{"formula": "amorphous HfO2 with 6.7 OH per nm²", "case": "HfCl4 adsorbed on a full inhibitor layer of benzoic acid (bound by PhCOOH + OH* → C7H5O2* + H2O; 5.0 per nm²), less one molecule per cell,, 1.19 nm² cell", "xc": "ωB97M-V//r2SCAN+rVV10", "remark": "not checked against measurements; one patch of a glass that a learned potential made", "molecular adsorption energy (negative if bound) [eV]": -0.65}
{"formula": "TiN(111), with a full layer of F in the places of the next N", "case": "MoOCl4 adsorbed, 0.93 nm² cell", "xc": "RPBE//r2SCAN+rVV10", "remark": "not checked against measurements; includes a rearrangement of the surface", "molecular adsorption energy (negative if bound) [eV]": 0.50}